First-principles data

r²SCAN-L predicts that Ba incorporated on the K sublattice (site 1 of 2) in K3O9PbTa2 (space group P-3m1) (site fraction 1/6) has an electronic DOS in a window of about ±0.4 eV centered on the Fermi energy of 0.386 states/eV per atom.
vdW-DF2 gives a neutral B-on-Fe antisite in FeAl2B2 (space group P4/mbm) (40-atom cell) an electronic DOS in a window of about ±0.4 eV centered on the Fermi energy of 0.339 states/eV per atom, a spin polarisation of the electronic states near the Fermi level of 1.15 %, a M_tot per cell of 1.703 μB and a max. atomic spin moment ms of 0.397 μB.
r²SCAN predicts that a neutral P vacancy defect in AgEuP (space group P63/mmc) (periodic cell with 24 atoms) has an electronic DOS in a window of about ±0.4 eV centered on the Fermi energy of 1.568 states/eV per atom, a spin polarisation of the electronic states near the Fermi level of 92.92 %, a M_tot per cell of 56.27 μB and a max. atomic spin moment ms of 6.907 μB.
HISS gives In incorporated on the Sc sublattice in LaO4Sc2 (space group I41/amd) (site fraction 1/8) an electronic DOS in a window of about ±0.4 eV centered on the Fermi energy of 0.018 states/eV per atom.
LAK gives CaLiSi2 (space group Pnma) an electronic DOS in a window of about ±0.4 eV centered on the Fermi energy of 0.262 states/eV per atom.
GGA-PBEsol predicts that PtRhSr6 (space group P-31c) has an electronic DOS in a window of about ±0.4 eV centered on the Fermi energy of 0.616 states/eV per atom.
GGA-PBEsol predicts that Ta incorporated on the Nb sublattice (next to 6 Nb, 5 Si and 4 Ti) in Nb5Si6Ti5 (space group Amm2) (site fraction 1/10) has an electronic DOS in a window of about ±0.4 eV centered on the Fermi energy of 0.790 states/eV per atom.
TASK gives MgYIn (space group P-62m) an electronic DOS in a window of about ±0.4 eV centered on the Fermi energy of 0.182 states/eV per atom.